Computed values

With r2SCAN+rVV10, we obtain for Al1 B2 O12 P3 [Cc] a static k value of 4.

Calculations on Ba1 Br4 K2 [I-42d] with r2SCAN+rVV10 yield a static k value of 7.

Calculations on CsZnSb(SO4)3 [P63] with r2SCAN meta-GGA yield a static k value of 9.

Calculations on ordered MgSn0.5Ge0.5P2 [I-4] with r2SCAN meta-GGA yield a static k value of 11.

Calculations on ZrBr4 [P21/c] with r2SCAN+rVV10 yield a static k value of 41.

Calculations on Cd1 In1 Li1 O3 [C2/c] with r2SCAN meta-GGA yield a static k value of 24.

Calculations on Ac1 Se2 Tl1 [R-3m] with r2SCAN meta-GGA yield a static k value of 20.

With r2SCAN meta-GGA, we obtain for C1 N1 Nb1 O3 [Cm] a static k value of 17.

Calculations on Ba2 O5 Sc2 [Pbam] with r2SCAN meta-GGA yield a static k value of 18.

Calculations on KCu2GaS3 [Ama2] with r2SCAN meta-GGA yield a static k value of 15.

With GGA-PBE, we obtain for Cu2 Hf1 Te4 Zn1 [P-42m] a static k value of 9.

With r2SCAN+rVV10, we obtain for Li2Si7O15 [Aem2] a static k value of 4.

Calculations on phosphoryl nitride [Pna21] with HSE06 hybrid DFT yield a static k value of 5.

With r2SCAN meta-GGA, we obtain for Li2 Lu1 O4 Tl1 [P21/m] a static k value of 15.

Calculations on delafossite-type copper tantalum nitride with r2SCAN meta-GGA yield a static k value of 138.

Calculations on Ba1 N1 Nb1 O2 [Pmc21] with r2SCAN meta-GGA yield a static k value of 34.